Simulation summary

gaseous (CH3)2CN; ωB97M-V//ωB97X-D3(BJ) (remark: not checked against measurements); EA (adiabatic): 0.46 eV
hydroxylated α-Al2O3(0001) slab carrying 15.3 bridging OH groups per square nanometer of surface, C atom (in C3H8HfN; bonded to 2 H, N and C) of the adsorbed product of the step O-H* + (O)2Hf(NEtMe)2* → (O)3Hf(NEtMe)* + HNEtMe (earlier: Hf(NEtMe)4 binds at O-H and loses NEtMe as HNEtMe, then the grafted group loses NEtMe as HNEtMe to another O-H), coverage 0.73 per nm²; HSE06 ΔSCF on r²SCAN+rVV10 geometries (remark: its lab check passed, but had no case like this; the product may have lower forms); carbon 1s ionisation energy referred to the adsorbate-free surface's vacuum level after calibration against a single measured line: 289.87 eV
clean Cu(111) surface, Cl atom (in ClIn; bonded to In) of reacted InCl3 (split into ClIn (on Cu) and 2 × Cl (on Cu)), coverage 1.14 per nm²; r²SCAN on r²SCAN+rVV10 geometries (remark: other products may be lower); Bader charge on Cl in the ground state: -0.55 e
Cu2O(100) with 5.6 bridging OH per nm² (a model of copper's native oxide), reaction O-H* + Ru(cymene)(chd) → O-Ru(chd)(cymene·H)* (Ru(cymene)(chd) = (1,3-cyclohexadiene)(p-cymene)ruthenium), 1.43 nm² cell; HSE06-D3(BJ)//r²SCAN+rVV10 (remark: r2SCAN+rVV10 missed its lab check on barriers; a lower path may exist); energy of the transition state with respect to the separated reactants: 0.80 eV
the gas-phase dissociative ionization e⁻ + TaCl5(NCMe) → TaCl5 + MeCN⁺ + 2 e⁻, NCMe: acetonitrile; B2GP-PLYP-D3(BJ)//ωB97X-D3(BJ) (remark: not checked against measurements); thermochemical threshold Eth(0 K): 13.00 eV
gas-phase dissociative ionization e⁻ + ZnMe(OEt) → Zn(OEt) + CH3⁺ + 2 e⁻; CCSD(T)//ωB97X-D3(BJ) (remark: not checked against measurements); thermochemical threshold Eth(0 K): 13.10 eV
an extra Cu atom in amorphous Ti42C17N41, relaxed from the largest voids, mean over sites; DFT (r2SCAN) (remark: a learned potential made the glass); Bader effective charge of Cu at its stable site, positive for electron loss: 0.42 e; volume of the Bader basin of Cu at its resting site: 12.7 Å³; m_Cu at the local minimum: 0.0 μ_B; nearest-neighbour distance from Cu at its equilibrium position: 1.95 Å
gas-phase addition of CH3OH to rhodium mono(acetylacetonate) producing RhH(CH3O)(acac), acac: acetylacetonate; PW6B95-D3(BJ)//ωB97X-D3(BJ) (remark: the same calculation in ωB97M-V missed its lab check on activation energies; a ground state's spin is unsure); activation enthalpy at 298 K relative to the separated reactants on the singlet surface: -18.4 kJ mol⁻¹
excess Cd atom in non-crystalline InGaZnO4, charge +2, mean over cells; DD-PBE0 on r²SCAN geometries (remark: not checked against measurements; a learned potential made the glass; a lower path may be missing); activation barrier for moving 10 Å from the ground-state site: 2.93 eV
the reaction CH3CH2CH3* → CH3CHCH3* + H* on Si-terminated C49-TiSi2(021) (axes a < c < b); r²SCAN+rVV10//rev-vdW-DF2 (remark: not checked against measurements); ΔE_rxn (species adsorbed separately): -0.53 eV
amorphous Si3N4 slab bearing 4.3 NH2 and 4.3 NH per square nanometer of surface, etch step (*N)3Si(NH2) + HF(g) + H2O(g) → (*N)2SiF(NH2) + *NH + H2O(g) (HF breaking the Si-N back bond, with H2O as the proton's relay), at the Si that starts bonded to N at 1.72, N at 1.75, N at 1.77 and N at 1.77 Å, whose 1.77 Å bond breaks, 1.16 nm² cell; r²SCAN+rVV10 (remark: one patch of a glass that a learned potential made; one site of one small amorphous model; the surface is metastable, as it has a lower form); change in zero-point energy from the adsorbed reactant to the transition state: 0.01 eV; ZPE(TS) − ZPE(separated reactants): 0.21 eV; change in zero-point energy on co-adsorption of the two molecules before they react: 0.20 eV
zinc-blende Si0.5Ge0.5, H(i)–O(i) pair, an ordered alloy, charge 0, spin 1/2, about Cs symmetry, nucleus: Si with 4 Ge at 2.40 Å, 6.0 Å from the atom with the most spin, mean of 2 alike; r²SCAN on HSE06 geometries (remark: this charge is never the stable one; the isotropic part lacks core polarization); ²⁹Si isotropic hyperfine coupling constant: -15.5 MHz; ²⁹Si dipolar hyperfine coupling T (A∥ = a_iso + 2T): -2.19 MHz
dissociation of gaseous Cu(OH)2 into Cu(OH) and OH; B2GP-PLYP-D3(BJ)//ωB97X-D3(BJ) (remark: not checked against measurements; the double hybrid and the other functionals disagree); bond dissociation energy (BDE) at 0 K: 2.29 eV
an O vacancy near the interface of amorphous HfO2 on amorphous Al2O3, 3.1 Å into the amorphous Al2O3 from interface 2, at a site bonded to 3 Al; hybrid DFT (HSE06) (remark: one site in one model; shallow levels aren't counted; the defect moves or rebonds away from this site; a lower structure may be missing); energetically favored charge state with the Fermi level at the top of the valence band of amorphous HfO2: 2 e; stable charge state at the CBM of amorphous HfO2: 0.00 e
clean (110) surface of molybdenum in comparison with amorphous SiO2 bearing 4.1 OH per square nanometer, initial uptake of MoCl5 after the inhibitor 1-hexyne (100 Pa; a layer with a one-molecule gap in each cell wherever it stays), precursor at 10 Pa; transition-state theory on r²SCAN+rVV10 (no better than guessing on published processes) (remark: this method missed its lab check on sticking probabilities; first steps on ideal surfaces, not a film's selectivity; one patch of a glass that a learned potential made; the limits are for a further step that takes 1 s or no time; the slab has a lower form; this approach missed its lab check on selectivity; uptake on Mo(110) is rough; uptake on SiO2 may be too low); lower bound on log10(r_uptake on Mo(110) / r_uptake on SiO2) at 400 °C: -1.1; lower bound on log10(r_uptake on Mo(110) / r_uptake on SiO2) at 550 °C: -3.4; upper estimate of log10 of the uptake rate on Mo(110) relative to SiO2 at 400 °C: 1.5; upper estimate of log10 of the uptake rate on Mo(110) relative to SiO2 at 550 °C: 1.3
substitutional F impurity at a lattice site 4.5 Å beneath the (111) surface of Pd; RPBE on rescaled rev-vdW-DF2 geometries (remark: the same calculation in rev-vdW-DF2 missed its lab check on pure metals); ΔE for host + HF(g) → host with F replacing one Pd + ½ H2(g) + Pd(s): 2.88 eV
H-passivated Si(100)-2×1 with each dimer atom bonded to one H, reaction Ru(dmbd)(CO)3 → Ru(dmbd)(CO)2* + CO (Ru(dmbd)(CO)3 = tricarbonyl(2,3-dimethylbutadiene)ruthenium), 1.18 nm² cell, gas at 10 Pa; transition-state theory on optB88-vdW//r²SCAN+rVV10 (remark: r2SCAN+rVV10 missed its lab check on sticking probabilities; with estimated vibrations); Ea(from adsorbed state, 250 °C) in the Arrhenius rate law: 1.56 eV; log10 of the surface reaction rate constant relative to the adsorbed state, k in s⁻¹, T = 250 °C: -1.1; log10 of the back-reaction rate constant in s⁻¹ at 250 °C: 5.5; decadic logarithm of the reaction probability per incident molecule at 250 °C: -13.0
gas-phase dissociative electron attachment e⁻ + In(NMe2)2 → In(NMe2)⁻ + NMe2; r²SCAN-D4//ωB97X-D3(BJ) (remark: not checked against measurements); thermochemical threshold Eth(0 K): 0.36 eV
BBB adspecies on the Si-terminated (011) surface of PtSi (cell axes b < a < c); rev-vdW-DF2; minimum adsorbate–surface B–Si distance: 1.90 Å; minimum adsorbate–surface B–Pt distance: 2.30 Å; length of the longest B-B bond within the adsorbed species: 1.59 Å
the gas-phase silylation AlF3 + SiH4 → Al(SiH3)F2 + HF; ωB97M-V//ωB97X-D3(BJ) (remark: not checked against measurements; the saddle lies below the separated products); activation enthalpy at 298 K relative to the separated reactants on the singlet surface: 160.0 kJ mol⁻¹
amorphous InGaO_x (In/Ga = 2/1), In atom (bonded to 6 O; to 5 O without the defect; 3.36 Å from the defect) at an O vacancy (charge 0; the missing O was bonded to 1 In and 2 Ga; nearest metals In at 1.7 Å, Ga at 1.8 Å, Ga at 2.5 Å, Ga at 3.3 Å and In at 3.4 Å); LAK on r²SCAN geometries (remark: such values missed their lab check, which had only other elements; a learned potential made the glass; includes a lasting rearrangement of the glass); ¹¹⁵In quadrupole coupling C_Q (eQV_zz/h): -236 MHz
an isolated pair of neutral Hg and Bi atoms, lowest electronic state found, positive if the Bi end is positive; scalar-relativistic r²SCAN; electric dipole moment at an internuclear distance of 1 Å: -0.64 D; electric dipole moment at an internuclear distance of 1.1 Å: 0.96 D; electric dipole moment at an internuclear distance of 1.2 Å: 0.73 D; electric dipole moment at an internuclear distance of 1.3 Å: 0.34 D; electric dipole moment at an internuclear distance of 1.4 Å: 0.13 D; electric dipole moment at an internuclear distance of 1.5 Å: -0.20 D
OH-terminated amorphous SiO2 (4.1 OH nm⁻²), RuO4 adsorbed on a full inhibitor layer of acetic acid (bound by AcOH + OH* → C2H3O2* + H2O; 3.4 per nm²), 1.45 nm² cell, gas at 10 Pa; transition-state theory on rev-vdW-DF2//r²SCAN+rVV10 (remark: not checked against measurements; one patch of a glass that a learned potential made; the slab has a lower form; with estimated vibrations); log₁₀ of the equilibrium fractional surface coverage of the undissociated molecule at 250 °C, reactions excluded: -8.0
amorphous In-Zn oxide (In:Zn = 1:1), Zn atom (neighbours O at 1.96, 1.97 and 2.14 Å; H at 1.63 Å; nearest metal Zn at 2.90 Å; 1.63 Å from the defect) at interstitial H (charge -1; as H on metal; nearest metals Zn at 1.6 Å, Zn at 1.8 Å, In at 2.6 Å, In at 2.8 Å and Zn at 3.2 Å); LAK on r²SCAN geometries (remark: such values missed their lab check; a learned potential made the glass; usually not the lowest form at this charge; includes a lasting rearrangement of the glass); ⁶⁷Zn quadrupolar coupling constant C_Q: 23.1 MHz; quadrupole asymmetry parameter η: 0.29
amorphous InZnO_x (In/Zn = 5/1), O atom (bonded to 3 In and 1 Zn; to 3 In without the defect; 2.42 Å from the defect) at an O vacancy (charge +2; the missing O was bonded to 2 In and 1 Zn; nearest metals In at 1.9 Å, Zn at 2.0 Å, In at 2.2 Å, In at 3.0 Å and In at 3.2 Å); DFT (r2SCAN) (remark: not checked against measurements; a learned potential made the glass; the structure isn't a minimum in HSE06; without the cell's charged background, about 0.2 eV higher per unit of positive charge; with the core hole its sign may differ); initial-state O 1s binding energy relative to the average for oxygen in the defect-free film: 0.35 eV; O 1s binding energy shift without final-state effects, relative to the same atom in the absence of the defect: 0.38 eV
interstitial O in amorphous In-Ga-Zn oxide (In:Ga:Zn = 4:1:1), at a site where it rests at charge 0 as a peroxide ion, with O bonded to In at 2.22 Å, In at 2.30 Å, In at 2.30 Å, and O bonded to In at 2.16 Å, In at 2.17 Å, Fermi level at the conduction band minimum, against ½O2; hybrid DFT (HSE06) (remark: a learned potential made the glass; not checked against measurements, and a related check on crystals missed; one site in one model; includes a lasting rearrangement of the glass); E^f (q = 0): 0.60 eV; E^f (q = -2): -0.53 eV
m-HfO2(010) with TiN(001) top and bottom electrodes and 7.5 additional O atoms per nm², Ti atom (bonded to 1 F at 1.98 Å and 5 N at 1.99 to 2.13 Å; bonded to the added F; 0.4 Å into the electrode from the electrode's outer plane) at F on O's site (1.6 Å into the monoclinic HfO2(010) from the electrode's outer plane) in a stack; r²SCAN ΔSCF (remark: atoms' shifts narrowly missed their lab check; one small model of the interface); Ti 2p3/2 XPS peak position in binding energy (EF = 0, calibrated to one measured peak): 455.56 eV; Ti 2p core-level shift (CLS) referenced to the mean binding energy within the electrode in the absence of the defect: 0.42 eV
InGaZnO4 (amorphous, low density, 4.75 g/cm³), O atom (bonded to 1 In and 2 Zn; 3.10 Å from the defect) at interstitial H (charge +1; as a hydroxyl; nearest metals In at 2.6 Å, In at 2.7 Å, Zn at 3.0 Å, Zn at 3.6 Å and Zn at 3.8 Å); DFT (r2SCAN) (remark: such values missed their lab check; a learned potential made the glass); ¹⁷O C_Q: 4.68 MHz; quadrupole asymmetry parameter η: 0.50
polar orthorhombic (Pca21) ZrO2 with Y on 9.38% of the cation sites and V on 9.38% of the cation sites, stress-free, one quasi-random Zr26Y3V3O64 cell; hybrid DFT (HSE06) (remark: not checked against measurements; the polar phase is strongly distorted); computed band gap (counting any defect levels): 3.79 eV
gas-phase ion-pair formation e⁻ + Pd(allyl)H → Pd(allyl)⁺ + H⁻ + e⁻; ωB97M-V//ωB97X-D3(BJ) (remark: not checked against measurements); thermochemical threshold Eth(0 K): 8.24 eV
gaseous Mo(CO)(PMe3)⁺, sextet, cation of: carbonyl(trimethylphosphine)molybdenum; PBE0-D3(BJ)//ωB97X-D3(BJ) (remark: the doublet is spin-contaminated, so the true gap may differ much); electronic energy of the S = 1/2 state with respect to the S = 5/2 state: 0.64 eV
sphalerite-type Al0.67Sc0.33N with 12.5% Be occupancy of the cation sites and a compensating vacancy fraction of 4.17% on the N sites, stress-free, one quasi-random Al26Sc16Be6N46 cell; DFT (PBEsol) (remark: not checked against measurements); unit-cell parameter a: 4.504 Å